{"compound": "Al₁₂NiSc₄", "space_group": "Im3̄m", "method": "DFT (r2SCAN)", "states at the Fermi level per eV per atom of its element (Sc 3d)": 0.54, "states at the Fermi level per eV per atom of its element (Ni 3d)": 0.20, "states at the Fermi level per eV per atom of its element (Al 3p)": 0.14}
{"compound": "NdFe12B6", "space_group": "R-3m", "method": "DFT (r2SCAN)", "states at the Fermi level per eV per atom of its element (Nd 5d)": 0.56, "states at the Fermi level per eV per atom of its element (Fe 3d)": 0.70, "states at the Fermi level per eV per atom of its element (B 2p)": 0.22}
{"compound": "ScMgRhAu", "space_group": "F-43m", "method": "DFT (r2SCAN)", "states at the Fermi level per eV per atom of its element (Sc 3d)": 0.74, "states at the Fermi level per eV per atom of its element (Rh 4d)": 0.58, "states at the Fermi level per eV per atom of its element (Au 5d)": 0.093}
{"compound": "U₂PaNiS₅", "space_group": "Cmc2₁", "method": "DFT (r2SCAN)", "states at the Fermi level per eV per atom of its element (Ni 3d)": 0.28, "states at the Fermi level per eV per atom of its element (Pa 6d)": 0.14, "states at the Fermi level per eV per atom of its element (Pa 5f)": 0.26, "states at the Fermi level per eV per atom of its element (U 6d)": 0.11, "states at the Fermi level per eV per atom of its element (U 5f)": 0.68, "states at the Fermi level per eV per atom of its element (S 3p)": 0.036}
{"compound": "IrLaSi₃", "space_group": "I4mm", "method": "DFT (r2SCAN)", "states at the Fermi level per eV per atom of its element (La 5d)": 0.23, "states at the Fermi level per eV per atom of its element (La 4f)": 0.11, "states at the Fermi level per eV per atom of its element (Ir 5d)": 0.27, "states at the Fermi level per eV per atom of its element (Si 3p)": 0.22}
{"compound": "In₅Ag", "space_group": "Cmmm", "method": "DFT (r2SCAN)", "states at the Fermi level per eV per atom of its element (Ag 4d)": 0.047, "states at the Fermi level per eV per atom of its element (In 5s)": 0.14, "states at the Fermi level per eV per atom of its element (In 5p)": 0.31}
{"compound": "LaMnPdSi2", "space_group": "I-4m2", "method": "DFT (r2SCAN)", "states at the Fermi level per eV per atom of its element (La 5d)": 0.34, "states at the Fermi level per eV per atom of its element (La 4f)": 0.065, "states at the Fermi level per eV per atom of its element (Mn 3d)": 0.30, "states at the Fermi level per eV per atom of its element (Pd 4d)": 0.19, "states at the Fermi level per eV per atom of its element (Si 3p)": 0.22}
{"compound": "Sn₄PtRh₃Sr₂", "space_group": "P4̄m2", "method": "DFT (r2SCAN)", "states at the Fermi level per eV per atom of its element (Sr 4d)": 0.51, "states at the Fermi level per eV per atom of its element (Rh 4d)": 0.84, "states at the Fermi level per eV per atom of its element (Pt 5d)": 0.55, "states at the Fermi level per eV per atom of its element (Sn 5s)": 0.068, "states at the Fermi level per eV per atom of its element (Sn 5p)": 0.54}